Calculated properties

| compound | system | theory | remark | result |
|---|---|---|---|---|
| the reaction Rh(acac)(cod)* + O* → Rh(CH3C(O)CHC(CH2)O)(cod)* + OH* on Rh(211) | acac: acetylacetonate, cod: 1,5-cyclooctadiene | optB88-vdW//rev-vdW-DF2 | this method puts whole depositions too far uphill | reaction energy (each species adsorbed separately) -0.59 eV |
| Y-doped polar orthorhombic HfO$_{2}$ (Pca2₁) with Y on 6.25% of cation sites and charge-compensating vacancies on 1.56% of O sites | (001) layer under equibiaxial strain of 0%, one Hf$_{30}$Y$_{2}$O$_{63}$ special quasi-random cell, domain-wall-free polarization reversal through the tetragonal phase | HSE06 on r2SCAN+rVV10 geometries | not checked against measurements; the tetragonal structure is no minimum here, so the path may pass by others | switching barrier 66.2 meV per formula unit |
| h-boron nitride | pair made of Be at the B position and Si at the B position, at the measured lattice, charge +1, spin 1/2, about C1 symmetry, nucleus: N with 3 B at 1.44 to 1.48 Å, 2.51 Å from the atom with the most spin | r2SCAN on HSE06 geometries | - | quadrupole coupling eQVzz/h of ¹⁴N -0.28 MHz; net spin on the atom (in its Voronoi cell) 0.044 electrons |
| amorphous oxide with a metal composition of In:Ga:Zn = 4:1:1 | H atom (of a hydroxyl; nearest O at 0.972 and 2.04 Å; its O has In at 2.09 Å (which has 5 O), In at 2.28 Å (6 O), In at 2.41 Å (6 O)) at interstitial H (charge +1; as a hydroxyl; nearest metals In at 2.5 Å, In at 2.5 Å, In at 2.8 Å, In at 3.0 Å and In at 3.3 Å) | HSE06 on r2SCAN geometries | such values missed their lab check, which had only other elements; a learned potential made the glass | quadrupole coupling C_Q of ²H 0.283 MHz; field-gradient asymmetry η 0.04 |